{"formula": "diamond-cubic Ge", "sg": "Fd-3m", "case": "As on Ge's site next to a vacancy of Ge, at the measured lattice, charge -2, spin 1/2, about Cs symmetry, nucleus: Ge with 4 Ge at 2.45 to 2.46 Å, 4.31 Å from the atom with the most spin, mean of 2 alike", "xc": "hybrid DFT (HSE06)", "remark": "probably depends on the cell's size; sensitive to the k-mesh; the isotropic part lacks core polarization", "isotropic hyperfine coupling A_iso of the ⁷³Ge nucleus [MHz]": -4.28, "⁷³Ge axial hyperfine parameter b (defined by A∥ = a + 2b) [MHz]": -1.04}